{"formula": "TaIn₃S₄", "sg": "I-43m", "xc": "DFT-PBEsol", "remark": "without LO-TO splitting", "highest Γ-point phonon frequency [cm-1]": 423}
{"formula": "RbGeP", "sg": "R3m", "xc": "DFT (LDA)", "remark": "without LO-TO splitting", "highest Γ-point phonon frequency [cm-1]": 352}
{"formula": "Ta2Si3C4Ge", "sg": "I-4m2", "case": "-1.5% biaxial strain in the (110) plane", "xc": "PET-OMat-S (machine-learned potential)", "remark": "without LO-TO splitting", "highest Γ-point phonon frequency [cm-1]": 736}
{"formula": "Zn₂ZrSc", "sg": "Fm-3m", "xc": "DFT-PBEsol", "remark": "without LO-TO splitting", "highest Γ-point phonon frequency [cm-1]": 233}
{"formula": "InBiSb₂Te₆", "sg": "R3m", "xc": "rVV10", "remark": "without LO-TO splitting", "highest Γ-point phonon frequency [cm-1]": 152}
{"formula": "BaCaS2", "sg": "R-3m", "xc": "DFT-r2SCAN", "remark": "without LO-TO splitting", "highest Γ-point phonon frequency [cm-1]": 250}
{"formula": "ordered Sn₀.₅Si₀.₁₂₅Ge₀.₃₇₅", "sg": "Cm", "case": "+1% strain applied along the [001] axis", "xc": "DFT-PBEsol", "remark": "without LO-TO splitting", "highest Γ-point phonon frequency [cm-1]": 349}
{"formula": "discandium carbide", "sg": "R-3m", "xc": "DFT-PBEsol", "remark": "without LO-TO splitting", "highest Γ-point phonon frequency [cm-1]": 473}
{"formula": "NiGe2", "sg": "Pnnm", "xc": "DFT-PBEsol", "remark": "without LO-TO splitting", "highest Γ-point phonon frequency [cm-1]": 279}
{"formula": "Ga3Al3B2As8", "sg": "R3m", "xc": "DFT-PBEsol", "remark": "without LO-TO splitting", "highest Γ-point phonon frequency [cm-1]": 649}
{"formula": "AgIrCo", "sg": "I4mm", "xc": "PET-OMat-S (machine-learned potential)", "remark": "without LO-TO splitting", "highest Γ-point phonon frequency [cm-1]": 239}
{"formula": "AgK₂SbO₄", "sg": "I-4", "xc": "DFT-r2SCAN", "remark": "without LO-TO splitting", "highest Γ-point phonon frequency [cm-1]": 699}
{"formula": "TaFeF₆", "sg": "Fm-3m", "xc": "CHGNet 0.3.0 (machine-learned potential)", "remark": "without LO-TO splitting", "highest Γ-point phonon frequency [cm-1]": 548}
{"formula": "Ba3PdO4", "sg": "I4/mmm", "xc": "PET-MAD-S 1.6 (machine-learned potential)", "remark": "without LO-TO splitting", "highest Γ-point phonon frequency [cm-1]": 617}
{"formula": "Ba₃BN₃", "sg": "P4/mmm", "xc": "PET-MAD-S 1.6 (machine-learned potential)", "remark": "without LO-TO splitting", "highest Γ-point phonon frequency [cm-1]": 1653}
{"formula": "TlSiS₃", "sg": "P-31m", "case": "biaxially strained by +1.5% in the (0001) plane", "xc": "vdW-DF3-opt1", "remark": "without LO-TO splitting", "highest Γ-point phonon frequency [cm-1]": 506}